DFT results

GW (G₀W₀@r²SCAN) predicts that As3Be4Cs in P4/mmm has a calculated minimum direct energy gap of 1.542 eV.

rVV10 predicts that F4MoN2 in P-1 (uniaxial strain ∥ [100]: +0.8%) has a largest single-site spin moment (m_max) of 1.197 μ_B, a strain energy Es of 0.397 meV atom⁻¹ and an applied uniaxial stress (σ > 0 for tension) of 0.999 GPa.